DFT results

Y₅AgSeS₃ (space group Cm) by DFT-PBEsol -> atomic volume 22 Å³ per atom
Ti₃Mo₂ (space group R3̄m) by DFT-PBEsol -> atomic volume 16 Å³ per atom
ordered W₀.₅Mo₀.₅Ru₃ (space group P3̄m1) by PET-OMAD-S (machine-learned potential) -> atomic volume 14 Å³ per atom
Sc₃HfC₂S₂ (space group P3m1) by DFT-PBEsol -> atomic volume 15 Å³ per atom